Computed values

Formula; Space group; System; Theory; Result
bcc indium metal; -; uniaxial strain ∥ [111]: -2%; BLYP; "D(E) averaged from about 0.2 eV below to about 0.2 eV above EF 0.527 states/eV per atom; average vF 12.06 10⁵ m/s; energy relative to the unstrained structure -0.449 meV/atom; applied uniaxial stress (σ > 0 for tension) 0.131 GPa"
titanium chromium nitride Ti2CrN3; Immm, No. 71; -; LDA; "D(E) averaged from about 0.2 eV below to about 0.2 eV above EF 0.378 states/eV per atom; near-EF spin polarization -17.04 %; maximum site-projected spin moment 1.975 Bohr magnetons"
VWCN; P3m1, No. 156; -; r²SCAN; "D(E) averaged from about 0.2 eV below to about 0.2 eV above EF 0.170 states/eV per atom; average vF 2.918 10⁵ m/s"
zirconium aluminum carbide Zr5Al2C3; R-3m, No. 166; -1% biaxial strain parallel to (0001); LDA; D(E) averaged from about 0.2 eV below to about 0.2 eV above EF 0.291 states/eV per atom